First-principles data

We ran DFT (r2SCAN) on LaZn2Ge2 (space group P4/nmm) and found that its permittivity at 633 nm (ε1) is 0.00 and its permittivity at 633 nm (ε2) is 29.
We ran DFT (r2SCAN) on orthorhombic NaAuSn (space group Pnma) and found that its states at the Fermi level per eV per atom of its element (Au 5d) is 0.060, its states at the Fermi level per eV per atom of its element (Sn 5s) is 0.039 and its states at the Fermi level per eV per atom of its element (Sn 5p) is 0.45.
When monoclinic C9H6O3W (space group P21/m) is calculated with hybrid DFT (HSE06), the computed band gap is 3.55 eV.
When triclinic C10H14CuN2O7S2 (space group P-1) is calculated with r2SCAN+rVV10, the formation energy is -0.47 eV per atom.
When rhombohedral Ca3Y5S8 (space group R-3m) is calculated with DFT (r2SCAN), the interband ε2 (3 eV) is 0.71 and the interband ε2 (5 eV) is 3.3.
When Na6MnO4 (space group P63mc) is calculated with r2SCAN+U, the effective density of valence states at 300 K is 3.4e+21 per cm³, the distance to the next valence band of its spin is 0.00 eV and the distance to the valence top of the other spin is 1.52 eV.
When Na2SrMnCl6 (space group R3) is calculated with r2SCAN+U+rVV10, the magnetic moment is 0.50 μB per atom.
We ran DFT (r2SCAN) on Rb3KZn2Sn2 (space group Pm) and found that its nearest neighbours (Zn–Sn) is 2.58 Å, its nearest neighbours (Rb–K) is 3.77 Å and its nearest neighbours (Rb–Rb) is 3.78 Å.